crystal	symmetry	case	theory	remark	substitution energy E_sub [eV]
HfNi2Si2	I4/mmm, tetragonal	Cu substitutional on Si (Cu(Si)), 1 out of 10	r2SCAN-L	doubtful: it includes the strain energy of another functional's geometry	1.65
Fr2Pd3Te4	Fmmm, No. 69	Sr substitutional on Fr, 1/8 substitution	HSE	doubtful: it includes the strain energy of another functional's geometry	0.45
Zr5Si3N	P63/mcm, hexagonal	Nb substitutional on Zr (Nb(Zr)) (8-fold site), 1 out of 20	r2SCAN+D3(BJ)	-	-0.05
InAlAsSb	R3m, rhombohedral	Ga substitutional on Al (Ga(Al)), 1 out of 7	r²SCAN	-	0.15
palladium ditelluride (PdTe2)	P-3m1, trigonal	Zr substitutional on Pd (Zr(Pd)), 1 out of 9	PET-OMAD-S (machine-learned potential)	-	-0.55
SC16 gallium(III) arsenide	-	Sc substitutional on Ga (Sc(Ga)), 1 out of 16	r2SCAN-L	doubtful: it includes the strain energy of another functional's geometry	-1.13
WMoCrC3	P-6	Ni substituting for Cr, 1 in 6	MS-B86bl	doubtful: it includes the strain energy of another functional's geometry	2.55
Cu2ZnSiS2Te2	C2, monoclinic	Se substitutional on S (Se(S)), 1 out of 8	r²SCAN	-	0.34
Hf2TiN3	P21/m	O substituting for N (next to 5 Hf and 1 Ti), 1 in 12	HSE	doubtful: it includes the strain energy of another functional's geometry	-1.00
FrMnSb	P4/nmm, tetragonal	Si substitutional on Sb (Si(Sb)), 1 out of 8	HSE	-	2.19
InGaSb2	Pmc21, orthorhombic	Pb substitutional on In (Pb(In)), 1 out of 8	PET-OMat-S (machine-learned potential)	-	0.71
ZrNi12	C2/m, monoclinic	Au substitutional on Ni (Au(Ni)) (12-fold site), 1 out of 24	HSE	doubtful: it includes the strain energy of another functional's geometry	0.19
C14 Laves phase NbCo2	-	Ni substitutional on Co (Ni(Co)) (site 1 of 2), 1 out of 24	PET-OMat-S (machine-learned potential)	-	0.00
Ga2AlN3	P31m, trigonal	Si substitutional on Ga (Si(Ga)) (site 1 of 2), 1 out of 12	GGA-PBEsol	-	0.41
MgZnSi2P4	I-4, tetragonal	As substitutional on P (As(P)), 1 out of 16	r2SCAN+D3(BJ)	-	0.28
Ba2LaTaO6	R-3, rhombohedral	Mg substitutional on Ta (Mg(Ta)), 1 out of 4	HSE	doubtful: it includes the strain energy of another functional's geometry	10.81
In2Ga4PAs5	Cm, monoclinic	Pb substitutional on In (Pb(In)) (next to 2 As and 2 P), 1 out of 6	r2SCAN+SOC	doubtful: it includes the strain energy of another functional's geometry	1.73
MgCdS2	P-4m2, tetragonal	Au substitutional on Mg (Au(Mg)), 1 out of 8	GGA-PBEsol	-	3.98
lead monoxide (PbO)	P4/nmm, tetragonal	Re substitutional on Pb (Re(Pb)), 1 out of 16	LDA	-	2.48
LiSr3Be3B3O9F4	R3m, rhombohedral	Cl substitutional on F (Cl(F)) (3-fold site), 1 out of 8	GGA-PBEsol	-	4.17
FrK2As	Fm-3m	Ba substituting for K, 1 in 16	HSE	doubtful: the k-mesh, or the interpolation on it, may be too coarse	-0.07
Sc5Hf3N8	R-3m, rhombohedral	As substitutional on N (As(N)) (next to 3 Hf and 3 Sc), 1 out of 16	MACE-MPA-0 (machine-learned potential)	-	5.22
CaYAgS3	C2/m, monoclinic	Te substitutional on S (Te(S)) (next to 4 Ag and 2 Y), 1 out of 18	mBEEF	doubtful: it includes the strain energy of another functional's geometry	0.99
Hf2AuN	P63/mmc, hexagonal	In substitutional on Au (In(Au)), 1 out of 8	r²SCAN	-	0.19
LaAg2Al3	P6/mmm, hexagonal	Y substitutional on La (Y(La)), 1 out of 9	GGA-PBEsol	-	0.29
Sc3GeN2	P63/mmc, hexagonal	O substitutional on N (O(N)), 1 out of 12	SCAN+rVV10	doubtful: it includes the strain energy of another functional's geometry	-2.23
Si2GeSn	P-3m1	P substituting for Ge, 1 in 8	GGA-PBEsol	-	0.41
FeSi	Pm-3m	Re substituting for Fe, 1 in 16	optB88-vdW	doubtful: it includes the strain energy of another functional's geometry	1.12
silicon dioxide (SiO2)	P6322, hexagonal	Zn substitutional on Si (Zn(Si)), 1 out of 12	r2SCAN+D3(BJ)-ATM	-	9.77
Ti8C5	R-3m, rhombohedral	Rh substitutional on Ti (Rh(Ti)) (3-fold site), 1 out of 16	r2SCAN+SOC	-	1.09
dipalladium silicide (Pd2Si)	P31m, trigonal	Sn substitutional on Si (Sn(Si)) (site 2 of 2), 1 out of 9	AM05	doubtful: it includes the strain energy of another functional's geometry	0.66
fergusonite lanthanum orthoniobate	C2/c, monoclinic	vanadium substitutional on Nb, 1 out of 4	GGA-PBEsol	-	1.01